Simulation summary

Task: estimate the r2SCAN+U result for lithium cobalt arsenate (space group Cmcm, #63).
Answer: calculated smallest direct gap 3.25 eV

Q: What does DFT (PBE) give for TlSiBO4 (space group R-3, #148)?
A: The relative Tl(s) contribution to the VB-edge states is 13 %.

Q: What does r2SCAN meta-GGA give for Pd3OsRe4 (space group P-6m2, #187)?
A: The formation enthalpy is -0.03 eV/atom.

Task: estimate the r2SCAN meta-GGA result for MnTl2SiSe4 (space group I-42m, #121).
Answer: formation enthalpy -0.66 eV/atom

Task: estimate the r2SCAN meta-GGA result for strontium peroxide (space group I4/mmm, #139).
Answer: O2 release energy 0.63 eV per molecule and first-step weight loss due to O2 release 13.4 %

Task: estimate the r2SCAN+rVV10 result for Ni4MnGe (space group F-43m, #216).
Answer: calculated band-gap energy 0.00 eV

Task: estimate the HSE06 hybrid DFT result for Cu4AgLuS4 (space group P2/m, #10).
Answer: calculated smallest direct gap 1.72 eV and density ρ 6.55 g/cm3

Q: What does PBE0 give for Na2BeC2O6 (space group C2, #5)?
A: The calculated band-gap energy is 6.97 eV.

Q: What does r2SCAN meta-GGA give for Na4Al2Si4O14 (space group Fmm2, #42)?
A: The density ρ is 2.40 g/cm3, the formation energy with respect to competing phases is 80 meV/atom and the cohesive energy per atom is 5.59 eV/atom.

Q: What does the learned potential PET-OMATPES, at its own relaxed structure and not DFT's give for Mn3SrO6 (space group R3, #146)?
A: The V_0 (MLIP-relaxed structure) is 12.97 Å3/atom, the E_f (MLIP energies, MLIP-relaxed geometries) is -2.300 eV/atom and the ML-potential decomposition energy (negative if stable, all structures relaxed with the same potential) is 75 meV/atom.

Task: estimate the r2SCAN meta-GGA result for AlCoLu (space group P3m1, #156).
Answer: formation enthalpy -0.35 eV/atom

Task: estimate the PBE-1/2 on Cl 3p result for BeClF (space group P212121, #19) (shells: Cl 3p).
Answer: excess of the least direct gap over the band gap in PBE-1/2 on Cl 3p 0.00 eV